{"compound": "reaction Ir(MeCp)(cod)* → Ir(MeCp)* + cod* on Ir(111) precovered with 7.4 O per nm²", "system": "1.61 nm² cell, cod: 1,5-cyclooctadiene", "method": "r²SCAN+rVV10//rev-vdW-DF2", "remark": "the same calculation in rev-vdW-DF2 missed its lab check on clean surfaces' barriers; includes a transfer of charge that depends on the cell, and is probably overstated; DFT didn't follow the whole path", "forward activation barrier from the adsorbed reactant [eV]": 1.89}
{"compound": "the reaction SiH3Cl* → SiH2Cl* + H* on Si-terminated MnP-type RhSi(011) (axes b < a < c) precovered with 8.8 Cl per nm²", "system": "1.58 nm² cell", "method": "rev-vdW-DF2", "remark": "this method missed its lab check on clean surfaces' barriers", "forward activation barrier from the adsorbed reactant [eV]": 0.56, "apparent activation barrier, referenced to the gas-phase reactant [eV]": 0.29}
{"compound": "reaction Ni(acac)* → Ni(CH3C(O)CHC(CH2)O)* + H* on Al-terminated NiAl(100)", "system": "acac: acetylacetonate", "method": "rev-vdW-DF2", "remark": "this method missed its lab check", "forward activation barrier from the adsorbed reactant [eV]": 0.78}
{"compound": "reaction Sc(Me-amd)3* → Sc(CH3NC(CH3)NCH2)(Me-amd)2* + H* on Al/Sc-terminated Al3Sc(111) precovered with 15.3 Al per nm²", "system": "2.03 nm² cell, Me-amd: N,N'-dimethylacetamidinate", "method": "optB88-vdW//rev-vdW-DF2", "remark": "the same calculation in rev-vdW-DF2 missed its lab check on clean surfaces' barriers; the surface itself rearranges; the layer rearranges into a higher form than its reference, and a lower one may exist", "forward activation barrier from the adsorbed reactant [eV]": 1.51, "apparent activation barrier, referenced to the gas-phase reactant [eV]": -1.92}
{"compound": "surface reaction CCHCH2O_ads → CCHCHO_ads + H_ads on single-crystal Pt(111)", "method": "r²SCAN+rVV10//rev-vdW-DF2", "remark": "the same calculation in rev-vdW-DF2 missed its lab check", "forward activation barrier from the adsorbed reactant [eV]": 0.46}
{"compound": "reaction Ru(C2H5)Cp(CO)2* → Ru(C2H5)(CO)2* + (Cp)* on Ru(0001) precovered with 5.0 C2H5 per nm²", "system": "cell cross-section 1.59 nm^2", "method": "optB88-vdW//rev-vdW-DF2", "remark": "the same calculation in rev-vdW-DF2 missed its lab check on clean surfaces' barriers; the layer rearranges into a higher form than its reference, and a lower one may exist; the search may have missed a lower arrangement of the layer; only an estimate, as no saddle converged", "forward activation barrier from the adsorbed reactant [eV]": 1.88, "apparent activation barrier, referenced to the gas-phase reactant [eV]": 0.51}
{"compound": "the reaction Mo(NH)I3* → MoNI3* + H* on Mo/N-terminated β-Mo2N(001)", "method": "r²SCAN+rVV10//rev-vdW-DF2", "remark": "the same calculation in rev-vdW-DF2 missed its lab check; the program warned about an electronic state; further bonds break past the saddle", "forward activation barrier from the adsorbed reactant [eV]": 1.05}
{"compound": "the reaction CCC* → C2* + C* on Al/Ru-terminated RuAl(110)", "method": "RPBE//rev-vdW-DF2", "forward activation barrier from the adsorbed reactant [eV]": 1.02}
{"compound": "dissociation of adsorbed Al(N(CH3)2)(cyclopentadienyl) into adsorbed Al(cyclopentadienyl) and adsorbed N(CH3)2 on the Al-terminated (10-11) surface of Ni2Al3", "method": "r²SCAN+rVV10//rev-vdW-DF2", "remark": "the same calculation in rev-vdW-DF2 missed its lab check", "forward activation barrier from the adsorbed reactant [eV]": 0.90}
{"compound": "elementary step *N2H4 → 2 *NH2 on Mo(321) in the presence of 3.0 preadsorbed (CH3)3CN species per nm²", "system": "cell cross-section 1.67 nm^2", "method": "optB88-vdW//rev-vdW-DF2", "remark": "the same calculation in rev-vdW-DF2 missed its lab check on clean surfaces' barriers; the layer has a lower arrangement that the search missed; the layer rearranges into a higher form than its reference, and a lower one may exist; the search may have missed a lower arrangement of the layer", "forward activation barrier from the adsorbed reactant [eV]": 0.16, "Ea,rev (from separately adsorbed products) [eV]": 3.51}
{"compound": "the reaction Al(CH3)F2* → Al(CH3)F* + F* on Al-terminated D023-ZrAl3(110)", "method": "optB88-vdW//rev-vdW-DF2", "remark": "the same calculation in rev-vdW-DF2 missed its lab check", "forward activation barrier from the adsorbed reactant [eV]": 0.46, "apparent activation barrier, referenced to the gas-phase reactant [eV]": -1.55}
{"compound": "cyclo[C(CH2CH3)(SiI2)CHCHCHCH]* → EtCp* + SiI2* on Co/Si-terminated CoSi2(110)", "method": "r²SCAN+rVV10//rev-vdW-DF2", "remark": "the same calculation in rev-vdW-DF2 missed its lab check", "forward activation barrier from the adsorbed reactant [eV]": 1.08}
{"compound": "the reaction Rh(cyclo[CH2CHCHCHCHCH])(EtCp)* → Rh(EtCp)* + cyclo[CH2CHCHCHCHCH]* on Rh(100)", "method": "rev-vdW-DF2", "remark": "this method missed its lab check; an adsorbate's ring lies on the surface, and has nearly left its metal; the barrier may be far too high, as the path may not begin at the reactant's lowest pose", "forward activation barrier from the adsorbed reactant [eV]": 0.83}
{"compound": "the reaction H2* → 2 H* on Si-terminated IrSi(011) (axes b < a < c) precovered with 15.3 Si per nm²", "system": "1.57 nm² cell", "method": "r²SCAN+rVV10//rev-vdW-DF2", "remark": "the same calculation in rev-vdW-DF2 missed its lab check on clean surfaces' barriers; a stray imaginary mode, so a lower structure may lie near; the layer is metastable", "forward activation barrier from the adsorbed reactant [eV]": 0.60}
{"compound": "the reaction CH3CH(CH2)NCHCH* → CH3C(CH2)NCHCH* + H* on Ni/Si-terminated NiSi(010) (axes b < a < c)", "method": "optB88-vdW//rev-vdW-DF2", "remark": "the same calculation in rev-vdW-DF2 missed its lab check", "forward activation barrier from the adsorbed reactant [eV]": 0.87}
{"compound": "decomposition CH2NH* → CH2* + NH* on θ-CuAl2(101) with Al/Cu termination", "method": "optB88-vdW//rev-vdW-DF2", "remark": "the same calculation in rev-vdW-DF2 missed its lab check", "forward activation barrier from the adsorbed reactant [eV]": 1.35, "apparent activation barrier, referenced to the gas-phase reactant [eV]": -0.36}
{"compound": "the reaction Zr(N(CH3)2)3(Cp)* → Zr(N(CH3)2)2(Cp)* + N(CH3)2* on Si-terminated ZrSi2(021) (axes c < a < b)", "method": "optB88-vdW//rev-vdW-DF2", "remark": "the same calculation in rev-vdW-DF2 missed its lab check", "forward activation barrier from the adsorbed reactant [eV]": 0.39, "apparent activation barrier, referenced to the gas-phase reactant [eV]": -1.10}
{"compound": "the reaction MoOCl4* → MoCl4* + O* on Si-terminated tetragonal MoSi2(112) precovered with 3.2 N(CH3)2 per nm²", "system": "1.24 nm² cell", "method": "optB88-vdW//rev-vdW-DF2", "remark": "the same calculation in rev-vdW-DF2 missed its lab check on clean surfaces' barriers; only an estimate, as no saddle converged; the top lies below the separated reactants or products", "forward activation barrier from the adsorbed reactant [eV]": -0.01, "apparent activation barrier, referenced to the gas-phase reactant [eV]": -2.79}
{"compound": "reaction Ti(N(CH3)2)2Cl2* → Ti(CH3NCH2)(N(CH3)2)Cl2* + H* on Al-terminated Al3Ti(110) precovered with 5.0 C2H5 per nm²", "system": "cell cross-section 1.4 nm^2", "method": "r²SCAN+rVV10//rev-vdW-DF2", "remark": "the same calculation in rev-vdW-DF2 missed its lab check on clean surfaces' barriers; the barrier may be too high, as the path starts above the reactants' lowest state; the program warned about an electronic state; the layer rearranges into a higher form than its reference, and a lower one may exist", "forward activation barrier from the adsorbed reactant [eV]": 2.11, "apparent activation barrier, referenced to the gas-phase reactant [eV]": 1.56}
{"compound": "SiHCl3* → SiHCl2* + Cl* step on Si-terminated t-WSi2(112) at a N(CH3)2 precoverage of 4.0 nm⁻²", "system": "cell cross-section 1.24 nm^2", "method": "rev-vdW-DF2", "remark": "this method missed its lab check on clean surfaces' barriers; the barrier may be too low, as DFT didn't follow the whole path", "forward activation barrier from the adsorbed reactant [eV]": 1.01, "Ea,rev (from separately adsorbed products) [eV]": 1.69, "apparent activation barrier, referenced to the gas-phase reactant [eV]": 0.64}
{"compound": "elementary step SiHN(CH2CH(CH3)(O))(CH3)2* → SiH* + dmap* over Ni(111)", "system": "dmap: 1-dimethylamino-2-propoxide", "method": "optB88-vdW//rev-vdW-DF2", "remark": "the same calculation in rev-vdW-DF2 missed its lab check", "forward activation barrier from the adsorbed reactant [eV]": 0.24}